- Ni8W in I4/mmm, No. 139, +1.2% uniaxial deformation along [100]: hybrid DFT (HSE06) density of states within about 0.2 eV of the Fermi level 0.579 states/eV per atom, energy relative to the unstrained cell 1.281 meV/atom, uniaxial stress, positive in tension 2.782 GPa
- AgPt6Sc in P4/mmm, No. 123, -0.8% (001) biaxial strain: r2SCAN+SOC density of states within about 0.2 eV of the Fermi level 0.914 states/eV per atom, energy relative to the unstrained cell 1.722 meV/atom, mean in-plane stress, positive in tension -2.247 GPa
- In3Ti2Sc in Cmmm, No. 65, lattice parameters set to ScZr2In3 values: DFT-PBEsol density of states within about 0.2 eV of the Fermi level 1.116 states/eV per atom
- AgBi in Pmma: vdW-DF2 density of states within about 0.2 eV of the Fermi level 0.406 states/eV per atom
- Pt4ScMgSi2 in Amm2, No. 38: MGGAC density of states within about 0.2 eV of the Fermi level 0.290 states/eV per atom
- Cu3Au-type Pt3Cr: rev-vdW-DF2 density of states within about 0.2 eV of the Fermi level 1.236 states/eV per atom, mean Fermi velocity 2.879 10⁵ m/s, spin polarisation near the Fermi level 57.62 %, shear modulus (Hill average) 104.3 GPa, Young's modulus (Hill average) 274.4 GPa, elastic constant C11 355.6 GPa
- TaNb2SiGe5 in C2, No. 5, +1.2% (001) biaxial strain: hybrid DFT (HSE06) density of states within about 0.2 eV of the Fermi level 0.311 states/eV per atom, energy relative to the unstrained cell 5.128 meV/atom, mean in-plane stress, positive in tension 4.261 GPa
- Pd8Mn in I4/mmm, No. 139: DFT (r2SCAN) (remark: doubtful: two programs disagree under PBEsol) density of states within about 0.2 eV of the Fermi level 0.857 states/eV per atom, largest spin moment on one atom 4.264 μB
- NiIrMo in P21/m, No. 11, -1.5% (001) biaxial strain: HSEsol density of states within about 0.2 eV of the Fermi level 0.522 states/eV per atom, energy relative to the unstrained cell 8.772 meV/atom, mean in-plane stress, positive in tension -6.968 GPa
- SnInCa in P63/mmc, No. 194: hybrid DFT (HSE06) (remark: doubtful) density of states within about 0.2 eV of the Fermi level 0.273 states/eV per atom
- InBa2P2 in Cmc21, No. 36, +1% (001) biaxial strain: DFT (r2SCAN) (remark: doubtful) density of states within about 0.2 eV of the Fermi level 0.286 states/eV per atom
- Co3W in P-6m2, No. 187: DFT (r2SCAN) density of states within about 0.2 eV of the Fermi level 0.936 states/eV per atom, mean Fermi velocity 3.112 10⁵ m/s, spin polarisation near the Fermi level -50.91 %, largest spin moment on one atom 1.967 μB
- Zn3Au4Zr2 in C2/m, No. 12: vdW-DF3-opt1 density of states within about 0.2 eV of the Fermi level 0.454 states/eV per atom
- CuCoNiIr in P3m1, No. 156: DFT-PBEsol density of states within about 0.2 eV of the Fermi level 1.056 states/eV per atom, mean Fermi velocity 2.841 10⁵ m/s, spin polarisation near the Fermi level -32.80 %, largest spin moment on one atom 1.802 μB
- B20 chromium monosilicide, -1.5% uniaxial deformation along [110]: LAK density of states within about 0.2 eV of the Fermi level 0.902 states/eV per atom
- Ga2Mn2Sc2C in C2/m, No. 12, at p = 20 GPa: r2SCAN-L density of states within about 0.2 eV of the Fermi level 0.483 states/eV per atom
- Ba2Cu2AsSbF2 in P4mm, +2.4% biaxial strain in the (001) plane: DFT-PBEsol density of states within about 0.2 eV of the Fermi level 0.339 states/eV per atom, mean in-plane stress, positive in tension 1.738 GPa
- Pd3Rh2 in R-3m, No. 166, at p = 8 GPa: DFT-PBEsol density of states within about 0.2 eV of the Fermi level 1.647 states/eV per atom
- In5Cu in P4/mmm, No. 123, -1.5% (100) biaxial strain: vdW-DF3-opt1 density of states within about 0.2 eV of the Fermi level 0.433 states/eV per atom, energy relative to the unstrained cell 3.067 meV/atom, mean in-plane stress, positive in tension -0.963 GPa
- CuRuSc2 in Fm-3m, No. 225: HISS density of states within about 0.2 eV of the Fermi level 0.478 states/eV per atom, mean Fermi velocity 6.525 10⁵ m/s, shear modulus (Hill average) 52.46 GPa, Young's modulus (Hill average) 138.1 GPa, elastic constant C11 187.9 GPa, elastic constant C12 94.33 GPa
- Ga2Ni4FeMn in P4/mmm, No. 123, +2% uniaxial deformation along [001]: HISS (remark: doubtful: it relaxed to a cell whose proportions differ from the given one's by over 8%) density of states within about 0.2 eV of the Fermi level 0.186 states/eV per atom, spin polarisation near the Fermi level 25.84 %, largest spin moment on one atom 4.197 μB, energy relative to the unstrained cell 1.761 meV/atom, uniaxial stress, positive in tension 2.640 GPa
- InCu2AgPd2 in P-6m2, No. 187: MS2 density of states within about 0.2 eV of the Fermi level 0.358 states/eV per atom
- Ru5W2 in R-3m, No. 166: DFT-PBEsol density of states within about 0.2 eV of the Fermi level 1.106 states/eV per atom, shear modulus (Hill average) 157.2 GPa, Young's modulus (Hill average) 406.4 GPa, elastic constant C11 555.8 GPa, elastic constant C12 224.9 GPa, elastic constant C13 189.6 GPa
- Zn3Sn in Pm-3m, No. 221, lattice parameters set to SnNi3 values: PBEsol+SOC density of states within about 0.2 eV of the Fermi level 0.229 states/eV per atom